First-principles data

RPBE on rescaled r2SCAN geometries run on Rh [Fm-3m], brittle cleavage along a (111) sheet of Re solutes occupying Rh lattice sites, Re areal density 4.0 nm⁻², i.e. 1 per 4 in-plane primitive cells, uncharged cell, interlayer spacing 2.19 Å at the cut (remark: not checked against measurements; may be of another magnetic state) finished: change in the work of rigid separation from the pure host value, per rhenium atom = 0.73 eV, σ_max of the rigid traction–separation curve (estimated at the r²SCAN peak position) = 32.9 GPa, relative change in cohesive strength vs. the pure crystal (estimated at the r2SCAN peak-stress separation) = 10.2 %